At the DFT (PBEsol) level, O at the Σ11 (332)[1-10] symmetric tilt grain boundary in bcc Mo (one solute atom per 0.93 nm²) (remark: the same calculation in r2SCAN missed its lab check) shows a solute binding energy at the most stable site relative to an interstitial site in bulk Mo, negative if bound of -2.56 eV.